[RPBE on r²SCAN+rVV10 geometries] one W atom on free-standing graphene with a divacancy (remark: not checked against measurements; assumes that the spin changes freely; leaving the opening costs more): cross-layer diffusion barrier starting at the landing site = 1.73 eV
[r²SCAN+rVV10] one Rh atom on free-standing pristine monolayer h-BN (remark: this method missed its lab check): E_ads at the most favorable site, referenced to the isolated atom, positive for binding = 1.00 eV, transition-state energy for penetration relative to the free atom = 4.73 eV, energy at the most stable site relative to bulk Rh = 4.79 eV, ΔETS for passing through the sheet (ref. bulk Rh) = 10.52 eV
[DFT-r2SCAN] interstitial H at the interfaces of Si3N4 on both polar surfaces of Al0.25Ga0.75N, 5.0 Å into the amorphous Si3N4 from interface 1, the metal face, (0001), of Al0.25Ga0.75N against Si3N4, bonded to 1 N at charge +1, bonded to 1 Si at charge -1 (remark: one site in one model; shallow levels aren't counted; its depth differs with its charge): stable charge state at the VBM of Al0.25Ga0.75N = 1 e, q (EF at Al0.25Ga0.75N CBM) = -1 e
[ωB97M-V//r²SCAN+rVV10] amorphous Al2O3 with 7.2 OH per nm², reaction O-H* + CoCp(CO)2 → O-Co(CO)2* + CpH (CoCp(CO)2 = dicarbonyl(cyclopentadienyl)cobalt), 1.11 nm² cell (remark: r2SCAN+rVV10 missed its lab check on barriers; one patch of a glass that a learned potential made; the slab has a lower form): apparent barrier (transition state vs. separated reactants) = 0.88 eV
[RPBE] interstitial O at the coincidence interface of Al3Sc(111) with Ru(0001), one solute atom per 0.87 nm², matched at 3:13 surface cells, rotated by 16.1°, Ru strained by 2.7% and 2.7% (remark: not checked against measurements; an idealized interface, with no sites tried inside the Ru): ΔE_seg for the preferred segregation site, vs an interstitial site in bulk Al3Sc (<0 = bound) = -0.46 eV
[PBEsol + Boltzmann transport with a constant relaxation time] Mg4Ir7As6 in Im-3m, #229, r2SCAN-optimized geometry (remark: the same calculation in r2SCAN missed its lab check on Hall coefficients for a constant mean free path): ordinary low-field Hall coefficient RH at 295 K (negative for electrons) = 1.33 ×10⁻¹⁰ m³/C
[rev-vdW-DF2] Si-terminated C49-TiSi2(021) with one Ti atom 4.2 Å below the surface replaced by I, axes a < c < b (remark: this method missed its lab check on pure metals; the real surface would probably be partly covered by its own adatoms; reference state: a host atom moved far off its site; reference state: metastable, as a structure with a displaced host atom lies over 1 eV lower): solute segregation energy (zero at the corresponding site 4.5 Å deep, negative where this site is more stable) = 0.93 eV
[r²SCAN + one-dimensional multiphonon theory with HSE06 coupling] wurtzite GaN in P63mc, interstitial Co, net spin 3 μB at charge +2 and 2 μB at charge +1 (remark: other routes probably dominate; such values missed their lab check badly, and real capture can be far faster): direct non-radiative multiphonon capture cross-section for electrons at room temperature, defect initially in charge state +2 = 3.6e-21 cm²
[r²SCAN-D4//ωB97X-D3(BJ)] gas-phase electron-impact dissociative ionization Ni(CO)(PF3) + e⁻ → PF3⁺ + Ni(CO) + 2e⁻ (remark: not checked against measurements): thermodynamic threshold energy at 0 K = 12.93 eV
[r²SCAN+rVV10] rock-salt GaN co-doped with 4.17 at.% Li and 8.33 at.% Zr (cation basis), cell and ions relaxed to zero stress, single Ga42Zr4Li2N48 SQS cell (remark: the same calculation in HSE06 missed its lab check): calculated band-gap energy (counting any defect levels) = 1.6 eV
[rev-vdW-DF2] reaction MoHCp2* → MoH(Cp)* + (Cp)* on Si-terminated tetragonal MoSi2(112): breaking Mo-C bond distance at the TS = 2.58 Å, abs(ν_imag) at the TS, rigid slab = 163 cm^-1, Q_ads^TS (Bader, net) = -1.17 e, zero-point vibrational energy correction to the forward reaction barrier = -0.09 eV
[r²SCAN+rVV10//rev-vdW-DF2] SiHN(CH3)2 on the Co/Si-terminated (100) surface of CoSi (remark: the same calculation in rev-vdW-DF2 missed its lab check; the slab's lower magnetic state isn't used): E_f (vs. CH4(g), NH3(g), SiH4(g), H2(g)) = 0.07 eV
[transition-state theory on optB88-vdW//r²SCAN+rVV10] clean tungsten (110) surface, MoCl5 adsorbed on a full inhibitor layer of tris(dimethylamino)(methyl)silane (bound by SiMe(NMe2)3 → SiC5H15N2* + C2H6N*; 1.3 per nm²), simulation cell cross-section 1.48 nm² (remark: not checked against measurements; the inhibitors move aside, over an unknown barrier; with estimated vibrations): Arrhenius E_des for intact molecular desorption at 400 °C = 2.72 eV, log10 of the molecular desorption rate constant in s⁻¹ at 250 °C = -7.6, log10 of the molecular desorption rate constant in s⁻¹ at 400 °C = -1.7, log10 of the molecular desorption rate constant in s⁻¹ at 550 °C = 2.0
[rev-vdW-DF2] elementary step MoCl5* + Al* → MoCl4* + AlCl* on Mo(321) (remark: this method missed its lab check; the barrier may be far too high, as the path may not begin at the reactant's lowest pose): activation barrier from reactants adsorbed at infinite separation = 0.84 eV
[DFT-HSE06] Li interstitial inside the layer of free-standing monolayer 2H-WSe2 (remark: the same atoms are lower as another defect; the spin is unsure; such sites, shapes and spins missed their lab check): total spin magnetization for charge state 0 = 3 Bohr magnetons, total spin magnetization for charge state -1 = 2 Bohr magnetons
[r²SCAN-D4//ωB97X-D3(BJ)] gas-phase dissociative attachment of an electron to [CuF]2 (ionic fragment: CuF⁻, neutral fragment: CuF) (remark: not checked against measurements): thermodynamic threshold energy at 0 K = 0.69 eV
[r²SCAN+rVV10] β-Si3N4(0001) with 6.0 NH2 and 6.0 NH per nm², band of the symmetric N-H stretch of weakly hydrogen-bonded NH2 bonded to Si (2 modes per cell) at the reacting site before the step N-H* + SiMe3Cl → N-SiMe3* + HCl, 1.5 nm² cell (remark: such values missed their lab check in r2SCAN+rVV10): intensity-weighted centroid of the harmonic frequencies = 3498 cm^-1, harmonic frequency with H replaced by D = 2529 cm^-1
[ωB97X-D3(BJ)] gaseous MoCp2(NH2)2, name: diamidobis(cyclopentadienyl)molybdenum: Hirshfeld charge q(Mo) = 0.57 e, Hirshfeld charge per Cp ligand = -0.04 e, partial charge carried by each NH₂ moiety in the Hirshfeld scheme = -0.25 e
[HSE06 ΔSCF on r²SCAN+rVV10 geometries] α-cristobalite SiO2(101) slab with single (Q3) silanols at a coverage of 4.9 nm⁻², C atom (in C3H7ClSi; bonded to 2 H, C and Si) of the adsorbed product of the step O-Si(nPr)Cl2* + H → O-Si(nPr)Cl* + HCl (earlier: Si(nPr)Cl3 binds at O-H and loses Cl as HCl), areal coverage of 0.61 per square nanometer (remark: its lab check passed, but had no case like this; the product may have lower forms): C 1s core-level binding energy (CLBE, from the surface's pre-adsorption vacuum level, aligned to one measured peak) = 290.00 eV
[CCSD(T)//ωB97X-D3(BJ)] e + PdI2 → I + PdI+ + 2e (dissociative ionization, gas phase) (remark: not checked against measurements; includes a large, rough spin-orbit shift; a ground state's spin is unsure): thermodynamic threshold energy at 0 K = 10.39 eV
[DFT-r2SCAN] Nb in Im-3m, Sb on Nb's site (remark: the same calculation in PBEsol missed its lab check): defect relaxation volume = 2.5 Å³, biaxial strain coefficient of the formation energy, (110) plane, tensile strain positive = -13 meV/%, dE_f/dε (uniaxial stress ∥ [100], tensile ε > 0) = -8 meV/%
[RPBE] cobalt at the Σ5 (210)[001] symmetric tilt grain boundary in fcc rhodium, area per solute atom of 0.81 nm² (remark: the same calculation in r2SCAN missed its lab check): segregation energy at the preferred site with respect to the substitutional position in bulk Rh (negative = exothermic) = -0.21 eV
[LAK on r²SCAN geometries] a-In–Ga–Zn–O with cation ratio In:Ga:Zn = 5:1:3, O atom (bonded to 2 In and 2 Zn; to 2 In and 3 Zn without the defect; 3.06 Å from the defect) at interstitial H (charge -1; as a hydroxyl; nearest metals Zn at 2.6 Å, In at 2.6 Å, Zn at 3.0 Å, In at 3.0 Å and In at 3.2 Å) (remark: such values missed their lab check; a learned potential made the glass; it may ionize in a larger cell; metals trap two of the electrons, and in HSE06 such forms are almost never as stable as charge +1; includes a lasting rearrangement of the glass): NQCC C_Q for ¹⁷O = -1.62 MHz
[DFT-r2SCAN] Ru in P6_3/mmc, #194, H bound to a monovacancy, H adjacent to 3 Ru: binding energy of interstitial hydrogen to the vacancy excluding ZPE (positive for attraction) = 0.50 eV, ZPE-corrected binding energy of interstitial hydrogen to the vacancy (positive for attraction) = 0.50 eV
[LAK on r²SCAN geometries] InGaZnO4 (amorphous, low density, 5.53 g/cm³), In atom (bonded to 5 O; 3.07 Å from the defect) at an O vacancy holding one H (charge -1; as H on metal; the missing O was bonded to 3 In and 1 Ga; nearest metals Ga at 2.0 Å, In at 2.2 Å, In at 2.3 Å, In at 2.7 Å and In at 3.0 Å) (remark: such values missed their lab check, which had only other elements; a learned potential made the glass; metals trap two of the electrons, and in HSE06 such forms are almost never as stable as charge +1): indium-115 quadrupolar coupling C_Q = -292 MHz
[optB88-vdW//r²SCAN+rVV10] amorphous TiO2 with 4.1 OH per nm², carrying the product of O-H* + MoOF4 → O-MoOF3* + HF, reaction MoOF3* + H2 → MoHF3(OH)*, simulation cell cross-section 1.46 nm² (remark: not checked against measurements; one patch of a glass that a learned potential made; the reference surface relaxed to a lower form): ETS − EIS, with the adsorbed state as initial state (IS) = 1.83 eV, apparent barrier (transition state vs. separated reactants) = 1.70 eV, adsorbed-product state energy with respect to the isolated reactants = 0.90 eV
[HSE06//r²SCAN+rVV10] mixed H/F-terminated Si(110), made from the one-H-per-top-Si-atom surface by replacing 7.2 H per nm² with F, removal of one surface atom as SiF2(g), 1.25 nm^2 surface supercell (remark: not checked against measurements; an upper bound): removal energy at the easiest site found, with any ligands taken from the surface = 3.38 eV
[r²SCAN on r²SCAN+rVV10 geometries] vacuum-separated Hf0.5Zr0.5O2 (101) slab containing 8 cation planes and constructed from the non-centrosymmetric orthorhombic structure (space group Pca2_1), polar axis c, Hf and Zr in alternate planes, in-plane lattice relaxed, with areas as cut, with 1 × (OH⁻ added on the positive face and H⁺ added on the negative face) per 37 Å² cell (remark: not checked against measurements; sensitive to the arrangement of H): difference in vacuum energy level, positively poled face minus negatively poled face = -0.05 eV
[HSE06 on r²SCAN+rVV10 geometries] Y-substituted wurtzite Al0.67Sc0.33N (8.33% cation-site substitution), (0001) film, biaxial strain ε = -1%, one Al28Sc16Y4N48 quasirandom cell, lowest-lying unconstrained +P to −P path found, 48 f.u.: calculated band-gap energy (at the transition state) = 4.1 eV
[B2GP-PLYP-D3(BJ)//ωB97X-D3(BJ)] the gas-phase dissociative electron attachment e⁻ + GaCl(OH)2 → GaCl(OH)⁻ + OH (remark: not checked against measurements): thermodynamic threshold energy at 0 K = 1.66 eV
[r²SCAN+rVV10] tetragonal (P42/nmc) ZrO2 with Lu on 3.12% of the cation sites and Ta on 3.12% of the cation sites, stress-free, one quasi-random Zr30LuTaO64 cell (remark: not checked against measurements): bulk modulus (Voigt–Reuss–Hill average) = 193 GPa, polycrystalline shear modulus in the Hill approximation = 67 GPa
[r²SCAN+rVV10] a shorted capacitor of polar (Pca21) HfO2 (001) between Rh(111) electrodes, 8 cation planes thick, fcc Rh strained to fit the film, abrupt single-domain model, polarization counted from cubic fluorite, planes counted from the interface that the polarization points away from (remark: not checked against measurements; the electrode is strained by up to 5.8%): g(EF) for cation layer 1 = 0.050 per eV per cation, g(EF) for cation layer 2 = 0.0027 per eV per cation, g(EF) for cation layer 3 = 0.00019 per eV per cation, g(EF) for cation layer 4 = 1.6e-05 per eV per cation, g(EF) for cation layer 5 = 3.7e-05 per eV per cation, g(EF) for cation layer 6 = 0.00046 per eV per cation